crystal  system  theory  remark  ΔZPE for co-adsorbing both reactant molecules prior to reaction [eV]
NH2/NH-terminated β-Si3N4(0001) (6.0 and 6.0 nm⁻², respectively)  etch step (*N)SiF3 + HCl(g) + H2O(g) → *NH + H2O(g) + SiClF3(g) (HCl breaking the last Si-N back bond, with H2O as the proton's relay; once the site has reacted with 2 HF; the site also has a dative bond), surface area of 1.50 nm² per cell  r2SCAN+rVV10  a proton is already shared or passed in the adsorbed state; the reference surface relaxed to a lower form  0.28